Simulation summary

We ran rev-vdW-DF2 on CH3N(CH2)CH2CH2N(CH3)CH3 adsorbed on Al/Ni-terminated NiAl(110) and found that its shortest C–Ni bond length between adsorbate and surface is 2.01 Å, its shortest N–Al bond length between adsorbate and surface is 2.12 Å, its r_max(C–N), adsorbate-internal bonds is 1.52 Å and its d(C–C) in the adsorbate is 1.53 Å.
We ran rev-vdW-DF2 on CHCHC(CHC)CHCH_ads on nickel (111) and found that its shortest C–Ni bond length between adsorbate and surface is 1.80 Å and its max. C-C bond length (adsorbate) is 1.46 Å.
We ran rev-vdW-DF2 on cyclo[C(CH2CH3)(SiI3)CHCHCHCH]/δ-Ni2Si(100), Ni-terminated (axes b < a < c) and found that its shortest C–Ni bond length between adsorbate and surface is 2.08 Å, its max. C-C bond length (adsorbate) is 1.53 Å, its C–Si bond length in the adsorbate is 1.99 Å and its r_max(Si–I), adsorbate-internal bonds is 2.48 Å.